First-principles data

GaRuMg [Amm2] was studied in DFT (r2SCAN), where its average interband ε₂ between 800 and 2500 nm equals 19. Within DFT (r2SCAN), AlZnBaSi2 [I-4m2] is found to have an average interband ε₂ between 800 and 2500 nm of 24. Ag5F [Cmmm] was studied in DFT (r2SCAN), where its average interband ε₂ between 800 and 2500 nm equals 14. Zr3SiC2 [P6_3/mmc] was studied in DFT (r2SCAN), where its average interband ε₂ between 800 and 2500 nm equals 20. Within DFT (r2SCAN), Ga6ScY2 [P6/mmm] is found to have an average interband ε₂ between 800 and 2500 nm of 12. Within DFT (r2SCAN), Ru6TiSc5 [Cmmm] is found to have an average interband ε₂ between 800 and 2500 nm of 9.3. Within DFT (r2SCAN), IrV2Ta [P4_2/mmc] is found to have an average interband ε₂ between 800 and 2500 nm of 61. Ru4Hf3Ge [Pmmm] was studied in DFT (r2SCAN), where its average interband ε₂ between 800 and 2500 nm equals 25. MnMgGe [P4/nmm] was studied in DFT (r2SCAN), where its average interband ε₂ between 800 and 2500 nm equals 11. TiZrAs [I4/mmm] was studied in DFT (r2SCAN), where its average interband ε₂ between 800 and 2500 nm equals 31. Within r2SCAN+rVV10, RhMgSrBa [R3m] is found to have an average interband ε₂ between 800 and 2500 nm of 25. Within r2SCAN+rVV10, SnLa4AsSe2 [P2/m] is found to have an average interband ε₂ between 800 and 2500 nm of 5.8.